Calculated properties

Task: estimate the optB88-vdW on rev-vdW-DF2 geometries result for an ordered monolayer of the carboxylic acid C5H10O2 (R-COOH → RCOO* + ½ H2, R = butyl) on adsorbate-free Re(0001) surface (5.08 molecules per nm², 1 per cell) (remark: this kind of calculation missed its lab check; such changes were mostly too negative; noisy by about 0.05 eV).
Answer: work function shift relative to the uncoated surface -1.81 eV

Task: estimate the DFT (r2SCAN) result for a Zn atom (neighbours O at 1.88, 1.95, 2.01 and 2.01 Å; nearest metal Zn at 2.89 Å; 2.44 Å from the defect) at interstitial H (charge +1; as a hydroxyl; nearest metals Zn at 2.4 Å, Zn at 2.4 Å, Zn at 2.4 Å, Ga at 2.6 Å and Zn at 2.8 Å) in Ga-Zn-O in the amorphous phase (Ga:Zn at. ratio 1:2) (remark: such values missed their lab check; a learned potential made the glass; includes a lasting rearrangement of the glass).
Answer: ⁶⁷Zn NQCC (C_Q) 21.2 MHz and η_Q 0.75

Task: estimate the B3LYP-D4/C-PCM with no outer waters result for [Ga(C₈H₄O₄)(H₂O)₄]+ in water (octahedral, singlet, ligand bound by 2 carboxyl O; ligand, in any protonation state: phthalate).
Answer: distance from the Ga center to the coordinated carboxyl oxygen 1.914 Å, r_min(Ga–O_water) 2.032 Å and Ga–H2O bond length (max) 2.041 Å

Q: What does rev-vdW-DF2 give for H* on Rh(211) with 10.1 pre-adsorbed H* per nm² (1.78 nm² cell)?
A: The q_ads (Bader) is -0.15 e, the change in work function due to adsorption is 0.00 eV and the maximum harmonic vibrational wavenumber of the adsorbate is 1323 cm⁻¹.

Q: What does PBE0-D3(BJ)/SMD//B3LYP-D4 with 12 explicit outer waters give for the aqueous half-reaction [Cu(C₇H₄O₃)(H₂O)₄] + e⁻ ⇌ [Cu(C₇H₅O₃)(OH)]⁻ + 3 H₂O (ligand, in any protonation state: salicylate) (remark: the method's mean absolute error on like measurements is 0.19 V)?
A: The standard potential E° vs. SHE is -0.06 V.

Task: estimate the rev-vdW-DF2 result for CH₃ adsorbed on Ir(111) with a precoverage of 3.9 CO nm⁻² (1.03 nm² cell) (remark: this method missed its lab check on clean surfaces).
Answer: binding energy to the surface (negative if bound) -2.03 eV and coverage-induced change in adsorption energy from the clean surface (positive if weaker) 0.19 eV

Q: What does DFT (LDA) give for vacancy-compensated Ga-doped zinc-blende Zn₀.₆₇Mg₀.₃₃O (Ga on 4.17% and vacancies on 2.08% of cation sites) (stress-free, one quasi-random Zn29Mg16Ga2O48 cell) (remark: not checked against measurements)?
A: The a-axis lattice parameter is 4.499 Å.

Q: What does DFT (r2SCAN) give for an In atom (with a share of the trapped electrons; neighbours O at 2.17, 2.20 and 2.36 Å; nearest metal Zn at 2.91 Å; 2.06 Å from the defect) at an O vacancy holding one H (charge -1; as H on metal; the missing O was bonded to 2 In and 2 Zn; nearest metals Zn at 1.7 Å, Zn at 2.0 Å, In at 2.1 Å, In at 2.1 Å and In at 3.1 Å) in amorphous phase of In-Ga-Zn-O with 1:1:2 cation stoichiometry (remark: a learned potential made the glass; it may ionize in a larger cell; metals trap two of the electrons, and in HSE06 such forms are almost never as stable as charge +1)?
A: The defect-induced increase in the s-electron population of the atom's sphere is 0.21.

Q: What does r2SCAN ΔSCF on r2SCAN+rVV10 geometries give for a surface O atom (bonded to H and Zr, and to Cl of the adsorbate; 0.9 Å above the adsorbate-free surface's top heavy atom) beside intact adsorbed Cl2 on hydroxylated (-111) face of monoclinic-phase ZrO₂ bearing 4.5 bridging OH groups per square nanometer (coverage 0.75 per nm²) (remark: its lab check passed, but had no case like this; at best metastable, as a reacted form is lower; a bond of the surface opens)?
A: The initial-state term of ΔE_B(O 1s) relative to the substrate line is 1.66 eV.

Q: What does DFT (r2SCAN) give for wurtzite ZnS (stress-free, uniform polarization reversal through the layered hexagonal structure) (remark: the same calculation in r2SCAN+rVV10 missed its lab check; real films switch at far lower fields)?
A: The intrinsic coercive field for forward switching, from the steepest slope of the energy path is 31.1 MV/cm and the backward intrinsic coercive field (maximum-slope estimate from the switching path) is 31.2 MV/cm.

Q: What does HSE06 ΔSCF give for an O atom (bonded to 2 Si at 1.64 Å with an angle of 123°; 2.7 Å from the defect's centre; 3.6 Å into the amorphous SiO2 from the interface) at a Si dangling bond (backed by three O) with added OH (charge 0; 4.5 Å into the amorphous SiO2 from the interface) in a stack of SiO₂ on strained Si₀.₇₅Ge₀.₂₅(110) lattice-matched in plane to Si (remark: atoms' shifts narrowly missed their lab check; one small model of the interface)?
A: The O 1s chemical shift relative to the same atom in the absence of the defect is 0.35 eV.

Q: What does RPBE give for C on S's site next to Mo on W's site in 2H-WS2 in P63/mmc (2H polytype, at the measured lattice, charge 0, Cs symmetry)?
A: The average distance between the defect C atom and 2 neighboring W atoms is 2.026 Å.

Task: estimate the PBEsol (partly with r2SCAN force constants) + T-matrix and Boltzmann transport result for the point defect Ir_{Zn} in ZnInGaO₄ (zinc indium gallium oxide) in #160 (ordered model, charge +3, no free-carrier scattering, 1e20 defects/cm³, averaged over directions) (remark: the same calculation in r2SCAN missed its lab check on dopants that give free carriers; the defect's scattering is probably a little low; the real, disordered material conducts heat much less well).
Answer: κ_L at 200 K 23.5 W/(m·K), κ_L at 400 K 11.7 W/(m·K) and κ_L at 600 K 8.00 W/(m·K)

Q: What does transition-state theory with Eckart tunneling on r2SCAN-D4//ωB97X-D3(BJ) give for gas-phase abstraction from SiHCl₃ by atomic oxygen to form SiCl₃ and OH?
A: The log₁₀ of the second-order rate constant (cm³ molecule⁻¹ s⁻¹) in the infinite-pressure limit at 400 °C is -9.9.

Task: estimate the DD-PBE0 on HSE06 geometries result for the point defect K_{Ga} in wurtzite GaN in #186 (charge +1, spin 3/2, about Cs symmetry, nucleus: Ga with 4 N at 1.92 to 1.94 Å, 1.94 Å from the atom with the most spin, mean of 4 alike) (remark: a state with opposed spins is lower; the ground state is unsure).
Answer: C_Q(⁶⁹Ga) 15.6 MHz and Voronoi spin population of the atom -0.007 electrons

Q: What does rev-vdW-DF2 give for the band of the in-plane vibration of H bonded to three Mo (mixed with the up-and-down vibration of H bonded to three Mo; the lower in wavenumber of 2 such; one mode per cell) at the reacting site after the step Et* → CH2=CH2* + H* (earlier: Et is adsorbed alone) on bare Mo(110) (1.1 nm² cell) (remark: such values missed their lab check in r2SCAN+rVV10; the product may have lower forms)?
A: The harm. freq. is 790 cm⁻¹.